MgSnO2 (Imma), uniaxially strained by -3.6% along [010] by r2SCAN+D3(BJ) → longest Mg–X distance (X = first-shell neighbor) 1.967 Å, average strain perpendicular to the loading direction 1.468 %
MgW (Cmmm), -3% (010) biaxial strain by GGA-PBEsol → longest Mg–X distance (X = first-shell neighbor) 3.254 Å, out-of-plane strain normal to (010) 2.024 %